- R-stacked bilayer WSe2 halfway between the AbA BcB and AbA CaC stackings, stacking read from the bottom up, capitals denote anions, perpendicular displacement field D/ε0, positive from bottom to top, ions clamped: LDA (remark: not checked against measurements) ΔE relative to AbA BcB stacking at 2 V/nm 17.89 meV per unit cell